tetragonal Ca6GaAl [I4/mmm] by DFT-r2SCAN => interband contribution to ε2 at 3 eV 4.6, interband contribution to ε2 at 5 eV 3.5
Cs2BeSe2 [Cmmm] by r²SCAN+rVV10 => average Bader charge of Cs 0.79 e, average Bader charge of Be 1.58 e, average Bader charge of Se -1.58 e